Crystal; Symmetry; Case; Theory; Remark; E_form [eV atom⁻¹]; experiment
orthorhombic Nb2C; Pnma; -; HSE06; -; -0.7; Nb2C (β, hexagonal): formation enthalpy = -195.1 kJ/mol (298 K)
monoclinic ZrBrClI2; C2; -; rev-vdW-DF2; -; -1.5; -
triclinic CaCO3; P-1; -; MACE-MPA-0 (machine-learned potential); -; -2.4; CaCO3 (R-3c): formation enthalpy = -1206.9 kJ/mol, or -2.5017 eV/atom (298 K)
monoclinic Cd2ZnMg3Se3Te3; Cm; -; PET-MAD-S 1.6 (machine-learned potential); -; -1.0; -
monoclinic CdAg2GeTe2S2; C2; -; HSE06; -; -0.3; -
trigonal Ga2Fe2S5; P-3m1; two-dimensional crystal, layer count 1; SevenNet-0 (machine-learned potential); "not the ground state; doubtful: it includes the strain energy of another functional's geometry"; -0.4; -
monoclinic SnGe5Si5C; Cm; -; PET-OMat-S (machine-learned potential); -; 0.3; -
Zn2SnGeAsSb3; P1; -; PET-OMat-S (machine-learned potential); -; -0.1; -
cubic SrBa; Fd-3m; -; MACE-MPA-0 (machine-learned potential); -; 0.0; -
trigonal In6Cu3Co; P3m1; -; r2SCAN; -; 0.0; -
triclinic BeMgGe2P3Sb; P1; -; r2SCAN; -; -0.2; -
monoclinic RuFe3Ca2Si2P2; C2; -; PET-OMat-S (machine-learned potential); -; -0.7; -
Ni2Pd3AuZn6; I4mm; -; PBEsol; -; -0.4; -
tetragonal Ag2Ta3; I4/mmm; -; r²SCAN-L; doubtful: it includes the strain energy of another functional's geometry; 0.2; -
cubic AlCuPtTi; F-43m; -; r2SCAN; -; -0.8; -
monoclinic Zn6PdSc2; C2/m; -; HSE06; doubtful: it includes the strain energy of another functional's geometry; -0.4; -
rhombohedral W2TaB6; R-3m; -; MACE-MPA-0 (machine-learned potential); -; -0.3; -
MnRh6Al5; Cmmm; -; PBEsol; -; -1.0; -
monoclinic Ga2Zr3Hf3O2; Cm; -; SevenNet-l3i5 (machine-learned potential); doubtful: it relaxed to a cell whose proportions differ from the given one's by over 8%; -1.3; -
orthorhombic SnAg5; Cmmm; -; r2SCAN; -; 0.0; -
B31 NiSi; -; -; vdW-DF2; -; -0.2; formation enthalpy = -20.6 kcal/mol (298 K)
hexagonal ScYCSe; P6_3mc; -; PBEsol; -; -1.2; -
monoclinic CaSr2I6; C2/m; -; PET-MAD-S 1.6+D3(BJ) (machine-learned potential); -; -2.2; -
rhombohedral WTa2B6; R-3m; -; PBEsol; -; -0.5; -